Computed values

| compound | symmetry | case | functional | lowest optical phonon at the zone centre (negative if imaginary) [cm⁻¹] |
|---|---|---|---|---|
| r-BN | R3m | -1% biaxial strain in the (0001) plane | rev-vdW-DF2 | 737.3 |
| ordered CdSe0.25Te0.75 | Pm | - | HSE06 | 30.81 |